We ran PBE0-D3(BJ) on gaseous CdEt2 and found that its Cd-C bond length (central atom to ligand) is 2.130 angstrom, its IAO charge on the central Cd is 1.08 e and its QTAIM atomic charge q(Cd) at the central atom is 0.71 e. When gaseous [CdMe2]2 is calculated with PBE0-D3(BJ), the Cd-C bond length (central atom to ligand) is 2.112 angstrom, the IAO charge on the central Cd is 1.11 e, the QTAIM atomic charge q(Cd) at the central atom is 0.72 e and the through-space distance between the two central atoms is 3.314 angstrom.